DFT results

Calculations on AlCl3 adsorbed on bare monoclinic HfO2(001) (coverage 0.95 per nm², intact) with HSE06-D3//r²SCAN+rVV10 (remark: not checked against measurements; counts from the monomer, though the vapour can be largely dimers; the surface is metastable, as it has a lower form; at best metastable, as a reacted form is lower in r2SCAN+rVV10) yield an E_slab+ads − E_slab − E_ads,free of -3.84 eV.

With HSE06-D3//r²SCAN+rVV10, we obtain for H2S adsorbed on α-cristobalite SiO2(101) with 4.9 single silanols per nm² (coverage 0.61 per nm², intact) (remark: the same calculation in r2SCAN+rVV10 missed its lab check) an E_slab+ads − E_slab − E_ads,free of -0.45 eV.